We ran DFT (r2SCAN) on NaSr3GdP3O12F [P-3] (T = 300 K) and found that its frequency at 50% cumulative lattice thermal conductivity is 47 cm^-1 and its frequency at 90% cumulative lattice thermal conductivity is 146 cm^-1.

When Ba2Sc2O5 [Pnma] (at 300 K) is calculated with DFT (r2SCAN), the frequency at 50% cumulative lattice thermal conductivity is 48 cm^-1 and the frequency at 90% cumulative lattice thermal conductivity is 303 cm^-1.

When Ba5TeSe4 [Immm] (at 600 K) is calculated with r2SCAN+rVV10, the frequency at 50% cumulative lattice thermal conductivity is 44 cm^-1 and the frequency at 90% cumulative lattice thermal conductivity is 86 cm^-1.

We ran r2SCAN+U on Mn3Cd2O8 [C2/m] (T = 600 K) and found that its frequency at 50% cumulative lattice thermal conductivity is 66 cm^-1 and its frequency at 90% cumulative lattice thermal conductivity is 272 cm^-1.

When IrS2 [Pnma] (at 300 K) is calculated with DFT (r2SCAN), the frequency at 50% cumulative lattice thermal conductivity is 79 cm^-1 and the frequency at 90% cumulative lattice thermal conductivity is 140 cm^-1.

We ran DFT (r2SCAN) on calcite (CaCO3) (T = 300 K) and found that its frequency at 50% cumulative lattice thermal conductivity is 89 cm^-1 and its frequency at 90% cumulative lattice thermal conductivity is 252 cm^-1.

We ran r2SCAN+U on SrNiS2O8 [R-3] (T = 300 K) and found that its frequency at 50% cumulative lattice thermal conductivity is 66 cm^-1 and its frequency at 90% cumulative lattice thermal conductivity is 198 cm^-1.

We ran DFT (r2SCAN) on Na2Ta4O11 [R-3c] (at 300 K) and found that its frequency at 50% cumulative lattice thermal conductivity is 69 cm^-1 and its frequency at 90% cumulative lattice thermal conductivity is 336 cm^-1.